First-principles data

## amorphous Hf2Si2O5N2, reaction Si-N + H2O → Si-OH + H-N of one molecule with one Si-N bond, at one 1.69 Å bond picked for a low transition state, with the attacked Si bonded to 3 O and 1 N, and the leaving N to 1 Si and 3 Hf at angles of 95°, 97° and 138° to the bond
r²SCAN+rVV10 results
remark: this method missed its lab check on reaction energies; a learned potential made the glass; other bonds change too; the search is unsure in glasses with a metal; the attacked bond doesn't fully break
ΔG_rxn (25 °C, each gas at 1 bar): -0.14 eV
ΔG_rxn (400 °C, each gas at 1 bar): 0.49 eV
ΔG_rxn (900 °C, each gas at 1 bar): 1.29 eV

## amorphous SiO2 with 4.1 OH/nm², inhibitor layer of imidazole (bound by imidazole → imidazole*), surface cell area 1.45 nm², 0.7 molecules nm⁻²
transition-state theory on HSE06-D3(BJ)//r²SCAN+rVV10 results
remark: r2SCAN+rVV10 missed its lab check on layers' densities and losses; one patch of a glass that a learned potential made; the slab has a lower form; this layer may not form
log10 k_des (k_des in s⁻¹) for desorption of the intact molecule at 150 °C: 1.7
log10 k_des (k_des in s⁻¹) for desorption of the intact molecule at 250 °C: 4.7
log10 k_des (k_des in s⁻¹) for desorption of the intact molecule at 350 °C: 6.6
log10 k_des (k_des in s⁻¹) for desorption of the intact molecule at 450 °C: 8.0

## the gas-phase ion-pair formation e⁻ + Hmmp → CH3OCHC(CH3)2OH⁺ + H⁻ + e⁻, parent molecule: 1-methoxy-2-methyl-2-propanol
ωB97M-V//ωB97X-D3(BJ) results
remark: not checked against measurements
thermodynamic threshold (T = 0 K): 9.56 eV

## zinc-blende CdS (F-43m), interstitial B
HSE06 results
r_min(B–S), charge state q = +3: 1.83 Å
r_min(B–S), charge state q = +1: 1.66 Å

## 0.5 ML O(3-fold hollow)/Mo(110)-(2×1), surface Mo atom (bonded to 2 O and 10 Mo, and to N of the adsorbate; 1.1 Å below the adsorbate-free surface's top heavy atom) beside reacted imidazole (split into C3H3N2 (on Mo) and H (on Mo)), surface coverage 0.89 nm⁻²
r²SCAN ΔSCF on r²SCAN+rVV10 geometries results
remark: its lab check passed, but had no case like this; other products may be lower
Mo 3d5/2 core-level binding energy relative to EF (calibrated against one experimental peak): 228.38 eV
ΔBE(Mo 3d5/2) vs. the substrate peak: 0.49 eV
Mo 3d5/2 core-level shift excluding final-state screening, relative to the same line of the substrate: 0.56 eV
final-state component of the Mo 3d5/2 CLS (referenced to the substrate line): -0.07 eV

## amorphous In-Ga-Zn oxide (In:Ga:Zn = 2:1:2), O atom (bonded to 1 In, 1 Ga and 1 Zn; 3.21 Å from the defect) at an O vacancy holding one H (charge -1; as H on metal; the missing O was bonded to 1 In, 1 Ga and 1 Zn; nearest metals Ga at 1.9 Å, Zn at 1.9 Å, In at 2.2 Å, In at 3.5 Å and Ga at 3.5 Å)
r²SCAN results
remark: not checked against measurements; a learned potential made the glass; it may ionize in a larger cell; metals trap two of the electrons, and in HSE06 such forms are almost never as stable as charge +1; without the cell's charged background, about 0.2 eV higher per unit of positive charge; with the core hole its sign may differ
initial-state contribution to the O 1s binding energy shift from the average over O atoms in the defect-free film: -0.25 eV
defect-induced initial-state shift in the O 1s binding energy of the same atom: 0.08 eV

## 180° ferroelectric domain wall lying in the (11-20) plane of wurtzite Al0.917Yb0.083N, armchair inversion domain boundary, single random configuration of 240 sites
PBEsol on r²SCAN+rVV10 geometries results
remark: not checked against measurements
DW energy: 250 mJ/m²
average activation energy per unit wall area for moving a flat domain wall by one step: 252 mJ/m²

## gaseous 2-C5F8, name: octafluoro-2-pentyne
r²SCAN-D4//ωB97X-D3(BJ) results
adiabatic ionisation energy: 11.11 eV